Calculated properties

formula  space group  case  method  remark  solute-vacancy binding energy (positive if they attract) [eV]
NiAl  Pm-3m  vacancy-mediated Mn diffusion, substitutional on the Al site, paired with V_Al  r²SCAN  not checked against measurements  0.02
TiN  Fm-3m  vacancy-mediated Co diffusion, substitutional on the N site, paired with V_N  r²SCAN  not checked against measurements  0.03
Mo2C  Pbcn  W migration by the vacancy mechanism, on Mo's site, paired with a vacancy of Mo, axes a < c < b  RPBE on r²SCAN geometries  not checked against measurements  0.05
TiSi2  Fddd  Ni migration by the vacancy mechanism, on Ti's site, paired with a vacancy of Ti, axes a < b < c  optB86b-vdW on r²SCAN geometries  not checked against measurements  0.43
Mo2N  I4_1/amd  vacancy-mediated Co diffusion, substitutional on the Mo site, paired with V_Mo  RPBE on r²SCAN geometries  not checked against measurements; the host's order may not be its lowest; the perfect host can distort, which makes this less sure; the ideal crystal is unstable in this method; may not be converged with the cell's size  -0.13
CoSi2  Fm-3m  vacancy-mediated W diffusion, substitutional on the Co site, paired with V_Co  optB86b-vdW on r²SCAN geometries  not checked against measurements  0.85
TiAl3  I4/mmm  vacancy-mediated La diffusion, substitutional on the Al site, paired with V_Al  r²SCAN  not checked against measurements  1.39
TaC  Fm-3m  vacancy-mediated Ag diffusion, substitutional on the Ta site, paired with V_Ta  PBEsol on r²SCAN geometries  not checked against measurements  -0.11
MoN  Pnma  Co migration by the vacancy mechanism, on Mo's site, paired with a vacancy of Mo, axes b < c < a  RPBE on r²SCAN geometries  not checked against measurements; the perfect host can distort, which makes this less sure  0.03
Ti2AlN  P63/mmc  Ru migration by the vacancy mechanism, on Al's site, paired with a vacancy of Al  r²SCAN  not checked against measurements  0.04
MoSi2  I4/mmm  vacancy-mediated Au diffusion, substitutional on the Si site, paired with V_Si  r²SCAN  not checked against measurements; may not be converged with the cell's size  -0.14
NbB2  P6/mmm  vacancy-mediated Cu diffusion, substitutional on the Nb site, paired with V_Nb  RPBE on r²SCAN geometries  not checked against measurements  0.10
Ta4N3  I4/mmm  vacancy-mediated Ru diffusion, alloy with ordered site occupancy, diffusing atom at a Ta lattice site, forming a pair with a missing Ta atom  r²SCAN  not checked against measurements  0.37
MoP  P-6m2  Al migration by the vacancy mechanism, on P's site, paired with a vacancy of P  PBEsol on r²SCAN geometries  not checked against measurements  -0.02
IrO2  P42/mnm  Cu migration by the vacancy mechanism, on Ir's site, paired with a vacancy of Ir  RPBE on r²SCAN geometries  not checked against measurements; a structure wasn't relaxed in its final electronic state  0.04
Ta2C  P-3m1  vacancy-mediated Ru diffusion, substitutional on the Ta site, paired with V_Ta  PBEsol on r²SCAN geometries  not checked against measurements; a structure wasn't relaxed in its final electronic state  0.35